Simulation summary

Crystal; Symmetry; System; Method; Remark; Result; expt.
Ca2Ni7P4; Pmn21; -; r2SCAN, for the best-conducting or the mean polarisation; above a zero of ε1 at 1.35 eV that is too damped to count; energy of the lowest-lying plasmon mode for the most conducting or the mean polarization 18.91 eV; -
Ga5P3Se3; Cc, monoclinic; -; r2SCAN+rVV10; -; ΔHf -0.6 eV per atom; -
Heusler AlTaNi2; -; -; r2SCAN+rVV10; -; "density 10.43 g cm⁻³; E_compound − E_competing phases 14 meV/atom; cohesive energy per atom 5.92 eV per atom; density of states at the Fermi energy 0.51 per eV per atom"; -
MgMnGe2O6; R3; -; r2SCAN+U, with HSE06's ε∞; -; static εr 11; -
GaSc4S3; R-3m, rhombohedral; -; r2SCAN; -; "density 3.89 g cm⁻³; E_compound − E_competing phases 45 meV/atom; cohesive energy per atom 5.21 eV per atom; density of states at the Fermi energy 0.47 per eV per atom"; -
Ru2Sr3O7; I4/mmm, tetragonal; -; r2SCAN; the magnetic order is undecided; "maximum local magnetic moment 1.14 μ_B; saturation magnetization 0.30 T; Fermi-level spin polarization magnitude 84 %; E(lowest non-FM order) − E(FM) 0.0 meV per magnetic atom"; -
Cu4FeGe2S7; C2; -; r2SCAN; -; "density 4.40 g cm⁻³; E_compound − E_competing phases 0 meV/atom; cohesive energy per atom 3.93 eV per atom"; density = 4.35 g/cm³ (monoclinic, X-ray density)
Mg2Zr5O12; P-1; -; r2SCAN; -; κL along the highest-κ direction at 300 K (r2SCAN, BTE) 2.91 W/(m·K); -
ZnBa2TeO6; R-3m, rhombohedral; -; HSEsol; -; "calculated min. direct gap 4.23 eV; density 6.85 g cm⁻³; E_compound − E_competing phases 8 meV/atom"; -
YTiPd; P4/nmm; -; r2SCAN; -; net spin moment 0.0 μ_B/atom; -
ordered Ga0.25Al0.75P; P-43m, cubic; -; a thermal average over PBEsol's bands (fitted to HSE06's, with spin-orbit coupling); -; hole transport effective mass m*σ from HSE06 bands 0.645 m_0; -
SrCd2P2; P-3m1; (20-21) surface; r2SCAN; -; surface energy γ 0.7 J m-2; -
SnFeLaSrO6; P21, monoclinic; -; r2SCAN+U, with HSE06's ε∞; -; "maximum piezoelectric voltage constant g33 10.7 mV m/N; maximum thickness-mode coupling k_t² for longitudinal bulk acoustic waves 0.5 %; largest squared coupling factor of the thickness-shear mode 0.4 %; highest thin-film figure of merit for energy harvesting (e31,f²/ε) 0.7 GPa"; -
Sc2PbS; R-3m; (10-14) surface; r2SCAN; -; work function φ 3.6 eV; -
AlAgS2; P3m1, trigonal; -; Boltzmann equation in r2SCAN+rVV10; -; mean relative phonon linewidth at 300 K (dispersion-corrected r2SCAN) 38.7 %; -
fluorite CaF2; -; -; r2SCAN+rVV10; -; ΔHf -4.3 eV per atom; formation enthalpy = -1228 kJ/mol (298 K)
Ba2CaIrO6; Fm-3m; -; r2SCAN; -; ΔHf -2.4 eV per atom; -
Al5As3S3; Cm; temperature: 300, grain: 20; r2SCAN; -; phonon thermal conductivity along the c axis at 300 K from r2SCAN Boltzmann transport calculations 22.27 W/(m·K); -
AlTi2N MAX phase; -; -; r2SCAN; -; "ρph(300 K) along the best-conducting direction (r2SCAN, SOC-corrected where applicable) 15.91 μΩ cm; density × phonon-limited electrical resistivity at 300 K 77.9 μΩ cm g/cm³"; -
K3NbO9As2; Pnma, orthorhombic; -; r2SCANh; without LO-TO splitting; highest Γ-point phonon frequency 987 cm⁻¹; -
hedenbergite (FeCaSi2O6); -; -; r2SCAN+U+rVV10; -; "maximum local magnetic moment 3.48 μ_B; saturation magnetization 0.00 T; E(lowest non-FM order) − E(FM) -2 meV per magnetic atom"; -
(100)-oriented La2PbTe4 surface; I-42d, tetragonal; -; r2SCAN; perhaps lowered by a distortion; surface energy γ 0.5 J m-2; -
ordered Cd0.5Zn0.5SnAs2; I-4, tetragonal; -; r2SCAN+rVV10; -; "κL along the highest-κ direction at 300 K (r2SCAN, BTE) 10.17 W/(m·K); relative increase in κph at T = 300 K with all elements monoisotopic (r²SCAN including dispersion forces) 1.55 %"; -
IrBa3O5; Immm, orthorhombic; -; r2SCAN; -; "density 7.57 g cm⁻³; E_compound − E_competing phases 21 meV/atom; cohesive energy per atom 5.32 eV per atom; density of states at the Fermi energy 0.24 per eV per atom"; -
BiGa4Sb3; P-43m, cubic; wavelength: 270, thickness: 10; r2SCAN+rVV10; -; "solar absorptance of a flat surface 56 %; visible light transmittance of a film 10 nm thick 29 %; width of the energy window where the principal components of Re ε differ in sign 0.00 eV; polarised reflectance contrast ΔR at 270 nm 0 points"; -
BaGa2SiS6; P1; -; r2SCAN; -; ΔHf -1.2 eV per atom; -
InAsO3; R3m, rhombohedral; -; TASK; -; calculated direct–fundamental bandgap difference (TASK) 0.48 eV; -
Li2CsBS3; Pnma, orthorhombic; -; r2SCAN+rVV10; -; bulk modulus B 26 GPa; -
(310)-oriented Ti2ScO5 surface; C2/c, monoclinic; -; r2SCAN; -; surface energy γ 1.2 J m-2; -
Ta3FeRu2; Cmmm; -; r2SCAN; -; ΔHf -0.3 eV per atom; -
La4Te7; P-42m; -; r2SCAN+rVV10; -; rigidity modulus 28 GPa; -
Al8Mn4Y; I4/mmm, tetragonal; -; r2SCAN; -; "rigidity modulus 83 GPa; Young's modulus of elasticity 193 GPa"; -